When LiYInP$_2$ (Pmmm) is calculated with PET-OMAD-S (machine-learned potential), the arithmetic mean of the Voigt and Reuss shear moduli is 30.25 GPa, the VRH Young's modulus is 78.52 GPa, the Voigt-Reuss-Hill Poisson ratio ν$_{VRH}$ is 0.298, the isotropic aggregate V$_P$ is 4.647 km/s, the aggregate shear-wave velocity V$_S$ is 2.494 km/s and the θ$_D$^el is 312.8 K.
When BN (Fm-3m) is calculated with r²SCAN+rVV10, the computed bandgap energy is 1.34 eV. In the lab, BN (hexagonal (h-BN), P63/mmc) shows a band gap of 5.8 eV (reflection).